DFT results

Calculations on the In2AsP (001)/ZrTe3 interface with r2SCAN with HSE06 band edges (remark: this method failed its lab check) yield an n-type SBH of -0.17 eV and a p-type SBH of 0.92 eV.
Calculations on a rhombohedral PtCoO2 (0001) contact to orthorhombic InGaN2 (010) [wurtzite (10-10)] with r2SCAN+rVV10 with HSE06 band edges (remark: this method failed a lab check: a barrier's change between two metals on one substrate) yield an n-type SBH of 0.62 eV and a p-type SBH of 0.98 eV.
With r2SCAN with HSE06 band edges, we obtain for the Si (110)/Sc2Sb interface (remark: this method failed its lab check) an n-type SBH of 0.35 eV and a p-type SBH of 0.77 eV.
Calculations on TiPt8 on GaSb(110) with r2SCAN with HSE06 band edges (remark: this method failed its lab check) yield an n-type SBH of 0.52 eV and a p-type SBH of 0.01 eV.